Tm<sub>3</sub>Rh<sub>4</sub>Cd [#166], (01-15) surface plane by DFT (r2SCAN) => surface formation energy 1.69 J m⁻²
B<sub>4</sub>C [#8], (20-1) surface plane by DFT (r2SCAN) (remark: may be polar) => surface formation energy 2.90 J m⁻²
Gd<sub>6</sub>FeBi<sub>2</sub> [#189], (10-10) surface plane by DFT (r2SCAN) => surface formation energy 0.86 J m⁻²
Cu<sub>5</sub>Sn [#12], (11-2) surface plane by DFT (r2SCAN) => surface formation energy 1.08 J m⁻²
ordered Hf<sub>0.75</sub>Ti<sub>0.25</sub>O<sub>2</sub> [#121], (105) surface plane by DFT (r2SCAN) => surface formation energy 1.50 J m⁻²
Hg<sub>2</sub>ZnS<sub>3</sub> [#9], (010) surface plane by DFT (r2SCAN) => surface formation energy 0.32 J m⁻²
La<sub>4</sub>Co<sub>2</sub>Sn<sub>5</sub> [#12], (20-1) surface plane by DFT (r2SCAN) => surface formation energy 0.82 J m⁻²
NbVInC [P63mc], (10-12) surface by DFT (r2SCAN) => surface formation energy 1.95 J m⁻²
Tb<sub>2</sub>OSeF<sub>2</sub> [#176], (12-30) surface plane by DFT (r2SCAN) (remark: may be polar) => surface formation energy 1.00 J m⁻²
YPd2B2C [I4/mmm], (101) surface by DFT (r2SCAN) => surface formation energy 1.64 J m⁻²
Nb<sub>4</sub>Fe<sub>4</sub>Si<sub>7</sub> [#139], (110) surface plane by DFT (r2SCAN) => surface formation energy 2.29 J m⁻²
Sr3(BO3)P [P63/mmc], (10-12) surface by r²SCAN+rVV10 (remark: may be polar) => surface formation energy 1.48 J m⁻²
TaNb [Pm-3m], (100) surface by DFT (r2SCAN) => surface formation energy 2.55 J m⁻²
Sr3Ga2O6 [R-3m], (21-31) surface by DFT (r2SCAN) (remark: may be polar) => surface formation energy 0.98 J m⁻²
NdFeGe<sub>2</sub> [#11], (111) surface plane by DFT (r2SCAN) => surface formation energy 0.93 J m⁻²
Be<sub>2</sub>InSbN<sub>4</sub> [#31], (110) surface plane by DFT (r2SCAN) => surface formation energy 1.14 J m⁻²